Crystal, Space group, Case, Functional, ²⁷Al quadrupolar coupling constant [MHz], Nuclear quadrupole coupling asymmetry η, Atomic spin population (Voronoi partitioning) [electrons], net s-electron spin within the atom's projector augmented-wave sphere [electrons], p-orbital spin population in the atom's PAW sphere [electrons], Atomic d spin population ρ_d (PAW sphere) [electrons]
wurtzite AlN, P6₃mc, "Li_Al–V_N center, charge -2, spin 1/2, about Cs symmetry, nucleus: Al with 3 N at 1.90 to 1.92 Å, with the most spin", HSE06, -1.45, 0.59, 0.262, 0.050, 0.063, 0.002